{"formula": "gaseous Ru(dmae)2", "case": "name: bis(2-dimethylaminoethoxo)ruthenium", "xc": "ωB97X-D3(BJ)", "remark": "a ground state's spin is unsure", "zero-point energy [eV]": 7.974}
{"formula": "clean ruthenium (0001) surface", "case": "reaction [C2H3O2]* + HfI4 → I* + [C2H3O2]HfI3* at a full inhibitor layer of acetic acid (bound by AcOH → C2H3O2* + ½ H2; 7.6 per nm²), in-plane cell area 1.57 nm², pressure of the gas 10 Pa", "xc": "transition-state theory on rev-vdW-DF2//r²SCAN+rVV10", "remark": "not checked against measurements; a chelated product may be lower; a product has no bond to the surface, and might desorb; with estimated vibrations", "log10 of the net rate per site in s⁻¹ at 150 °C, for this reaction in the absence of competing ones": -20.4, "log10 of the net rate per site in s⁻¹ at 250 °C, for this reaction in the absence of competing ones": -16.7, "log10 of the net rate per site in s⁻¹ at 350 °C, for this reaction in the absence of competing ones": -14.2}
{"formula": "aluminum", "sg": "Fm3̄m", "case": "Ta_Al at the (111) intrinsic stacking fault", "xc": "PBEsol on rescaled r²SCAN geometries (VASP)", "remark": "not checked against measurements; the reference site may not be converged", "E_seg at the site nearest the fault plane, negative for binding [eV]": -0.060}
{"formula": "fluorinated beta-Ga₂O₃(010), 11.6 F/nm²", "case": "reaction GaCl* + 2 F* → Ga vacancy + GaF2Cl(g) at a top Ga atom (originally bonded to 3 F and 2 O), simulation cell with a 1.37 nm² cross-section parallel to the surface", "xc": "HSE06-D3(BJ)//r²SCAN+rVV10", "remark": "not checked against measurements; the surface is metastable, as it has a lower form", "energy to desorb the etch product [eV]": 4.41}
{"formula": "amorphous In-Ga-Zn oxide (In:Ga:Zn = 3:1:1)", "case": "In atom (neighbours O at 2.10, 2.14, 2.16, 2.31, 2.37 and 2.38 Å; nearest metal In at 3.34 Å; 4.77 Å from the defect) at an O vacancy (charge +1; the missing O was bonded to 3 In and 1 Ga; nearest metals Ga at 1.7 Å, In at 2.2 Å, In at 2.5 Å, In at 2.9 Å and In at 3.4 Å)", "xc": "LAK on r²SCAN geometries", "remark": "a learned potential made the glass; this form is never the stable one in HSE06", "s-like net spin within the atom's PAW radius [electrons]": 0.002, "p-orbital spin population in the atom's PAW sphere [electrons]": 0.001, "d-projected spin population within the atomic PAW sphere [electrons]": 0.001}
{"formula": "bare Cu(100) substrate", "case": "ordered monolayer of the alkyne C20H38 (R-C≡CH → RCC* + ½ H2, R = octadecyl), molecular coverage 3.94 nm⁻², 1 per periodic cell", "xc": "rev-vdW-DF2", "remark": "this kind of calculation missed its lab check", "ML thickness (top atom of uncoated substrate to top atom of film, leaving out H) [Å]": 17.6}
{"formula": "non-polar orthorhombic (Pbcn) HfO2 with Al on 6.25% of the cation sites, compensating vacancies on 1.56% of the O sites and uncompensated vacancies on 1.56% of the O sites", "case": "stress-free, one quasi-random Hf30Al2O62 cell", "xc": "DFT-PBEsol", "remark": "not checked against measurements", "calculated energy gap (counting any defect levels) [eV]": 1.65}
{"formula": "a-Al₂O₃-coated a-InGa₃Zn₂O₈", "case": "O atom (bonded to 2 Ga at 1.91 to 1.93 Å and 1 Zn at 1.98 Å; 4.2 Å into the amorphous InGa3Zn2O8 from the interface) in a stack", "xc": "r²SCAN ΔSCF on HSE06 geometries", "remark": "atoms' shifts narrowly missed their lab check; one small model of the interface", "O 1s CLS vs. mean BE inside a-InGa₃Zn₂O₈ [eV]": 0.78}